First-principles data

fluorite-type O2Sn was studied in TPSS (remark: doubtful: it includes the strain energy of another functional's geometry), where its energy per atom referenced to the Pbcn structure equals 188.3 meV per atom.

Within r2SCAN+rVV10, CSe2 (space group P42/mnm) (started as P41212) is found to have an energy per atom referenced to the Pbcn structure of 3.39 meV per atom.

anatase-type O2Zr was studied in rigid-ion Morse (force field), where its energy per atom referenced to the Pbcn structure equals 96.58 meV per atom.